First-principles data

crystal  case  method  CBM depth below vacuum [eV]
Zn$_2$SiO$_4$-III  (1 0 0) face, Zn$_2$O$_2$-terminated, with O beneath, from the bulk band edges  HSE  3.2